Calculated properties

formula & space group & system & theory & remark & result \\
\hline
BaSr2Au6 & - & film, in (10-10) orientation,, about 7 Å thick ({11-20} on the underlying hexagonal axes) & DFT-LDA & - & density of states within about 0.2 eV of the Fermi level 0.268 states/eV per atom \\
tungsten diarsenide (0 1 0) & Cmc21 & 11.7 Å film & rev-vdW-DF2 & - & density of states within about 0.2 eV of the Fermi level 0.451 states/eV per atom \\
Sc5RhIn4 & P4/mmm & - & DFT (PBEsol) & doubtful & density of states within about 0.2 eV of the Fermi level 0.602 states/eV per atom; spin polarisation near the Fermi level 7.86 % \\
ZrPd2In & - & film, in (110) orientation,, about 9 Å thick, with Mg for the outermost In & DFT (PBEsol) & - & density of states within about 0.2 eV of the Fermi level 0.681 states/eV per atom \\
CoPtSi & F-43m & (110) surface, 3.9 Å film & PBEsol+SOC & - & density of states within about 0.2 eV of the Fermi level 1.082 states/eV per atom; largest spin moment on one atom 1.178 μB; largest orbital moment on one atom, in size 0.110 μB \\
NdSbTe (0 0 1) & P4/nmm & 9.2 Å film & DFT (PBEsol) & doubtful & density of states within about 0.2 eV of the Fermi level 1.364 states/eV per atom; spin polarisation near the Fermi level 84.74 % \\
TiPt2Zn2 & C2/m & - & DFT-LDA & - & density of states within about 0.2 eV of the Fermi level 0.578 states/eV per atom \\
Y2CuGa (1 1 0) & P4/mmm & 9.7 Å film & DFT-LDA & - & density of states within about 0.2 eV of the Fermi level 0.846 states/eV per atom \\
Ca2In2Bi3 & - & film, in (001) orientation,, about 10 Å thick ({0001} on the underlying hexagonal axes) & mBEEF & - & density of states within about 0.2 eV of the Fermi level 0.437 states/eV per atom \\
Hf3ZrRh2 & P4/mmm & (110) surface, 4.6 Å film & DFT (PBEsol) & - & density of states within about 0.2 eV of the Fermi level 0.891 states/eV per atom \\
Ti5Se4 & I4/m & - & HSEsol & - & density of states within about 0.2 eV of the Fermi level 0.541 states/eV per atom \\
YbAuSb & - & film, in (10-10) orientation,, about 8 Å thick, with Pd for the outermost Au & DFT (PBEsol) & doubtful: the average over energy may be far from the value at the Fermi level itself, and can even change the other way & density of states within about 0.2 eV of the Fermi level 4.661 states/eV per atom \\
MgLaAu2Zn2 (10-10) & P-3m1 & 11.6 Å film & r2SCAN meta-GGA & - & density of states within about 0.2 eV of the Fermi level 0.614 states/eV per atom \\
Mg2AuAg (1 1 0) & Fm-3m & 11.5 Å film & DFT (PBEsol) & - & density of states within about 0.2 eV of the Fermi level 0.364 states/eV per atom \\
FePt4Ni3 & I4/mmm & (100) surface, 3.8 Å film & DFT (PBEsol) & - & density of states within about 0.2 eV of the Fermi level 1.454 states/eV per atom; largest spin moment on one atom 3.194 μB \\
Fe2PtNi & R-3m & - & r2SCAN meta-GGA & - & density of states within about 0.2 eV of the Fermi level 0.956 states/eV per atom; mean Fermi velocity 3.410 10⁵ m/s; spin polarisation near the Fermi level -69.10 %; largest spin moment on one atom 3.111 μB \\
Y2Cr2C3 & C2/m & (010) surface, 8.4 Å film & r2SCAN meta-GGA & - & density of states within about 0.2 eV of the Fermi level 0.556 states/eV per atom \\
Mg2CuAl & P63/mmc & - & HSEsol & - & density of states within about 0.2 eV of the Fermi level 0.230 states/eV per atom \\
HfTiNbSn & - & film, in (110) orientation,, about 12 Å thick, with Al for the outermost Sn & HSE06 hybrid DFT & - & density of states within about 0.2 eV of the Fermi level 0.722 states/eV per atom \\
CrB-type YGe (1 1 0) & Cmcm & 3.9 Å film & optB88-vdW & - & density of states within about 0.2 eV of the Fermi level 1.138 states/eV per atom \\
Mn2Fe5Al & I4/mmm & (100) surface, 9.7 Å film & HSE06 hybrid DFT & doubtful: the run may have ended in a false, metastable or unconverged electronic or spin state & density of states within about 0.2 eV of the Fermi level 0.356 states/eV per atom; spin polarisation near the Fermi level -23.15 % \\
HfAuAl & P-6m2 & (11-20) surface, 11.0 Å film & HSE06 hybrid DFT & - & density of states within about 0.2 eV of the Fermi level 0.488 states/eV per atom \\
MnRu3 (0 0 1) & Pmmn & 9.2 Å film & r2SCAN meta-GGA & - & density of states within about 0.2 eV of the Fermi level 1.031 states/eV per atom \\
Nb5Pd4As4 & - & film, in (110) orientation,, about 7 Å thick, with Pt for the outermost Pd & optB88-vdW & - & density of states within about 0.2 eV of the Fermi level 0.532 states/eV per atom \\